Formula & Case & Theory & Remark & Result \\
\hline
bare monoclinic HfO2(-111) & ordered monolayer of the phosphonic acid C11H23O3P (R-PO(OH)2 → RPO3H* + H*, R = undec-10-enyl, H* on a surface anion) & optB88-vdW on rev-vdW-DF2 geometries & not checked against measurements; a small difference, which magnifies errors; at one density or more, a proton has passed between the heads, so the equation gives their average form; at one density or more, protons moved, so the layer isn't quite the equation's product & energy change per molecule added on taking the packing density from 2.29 to 4.58 per nm² (negative if energy is released) -2.8 eV \\
($\bar{1}$11) face of bare monoclinic ZrO$_{2}$ & ordered monolayer of the alcohol C18H38O (R-OH → RO* + H*, R = octadecyl, H* on a surface anion) & r2SCAN+rVV10 on rev-vdW-DF2 geometries & not checked against measurements; a small difference, which magnifies errors; at one density or more, protons moved, so the layer isn't quite the equation's product & energy change per molecule added on taking the packing density from 2.25 to 4.51 per nm² (negative if energy is released) -2.8 eV \\
bare Mo(110) & inhibitor layer of ethanethiol (bound by EtSH → C2H5S* + ½ H2), 1.54 nm² cell & rev-vdW-DF2//r2SCAN+rVV10 & r2SCAN+rVV10 missed its lab check on layers' densities and losses & differential adsorption reaction energy per molecule, 5.2 → 5.9 molecules/nm² (negative = exothermic) -1.91 eV; differential adsorption reaction energy per molecule, 5.9 → 6.5 molecules/nm² (negative = exothermic) -0.78 eV \\
a-Al$_{2}$O$_{3}$ with a surface OH coverage of 7.2 per nm² & inhibitor layer of 1-octanethiol (bound by OctSH + OH* → C8H17S* + H2O), slab cell with a surface area of 1.11 nm² & optB88-vdW//r2SCAN+rVV10 & r2SCAN+rVV10 missed its lab check on layers' densities and losses; one patch of a glass that a learned potential made; the slab has a lower form & differential adsorption reaction energy per molecule, 0 → 0.9 molecules/nm² (negative = exothermic) -0.52 eV; differential adsorption reaction energy per molecule, 0.9 → 1.8 molecules/nm² (negative = exothermic) -0.39 eV; differential adsorption reaction energy per molecule, 1.8 → 2.7 molecules/nm² (negative = exothermic) -0.35 eV; differential adsorption reaction energy per molecule, 2.7 → 3.6 molecules/nm² (negative = exothermic) -0.55 eV \\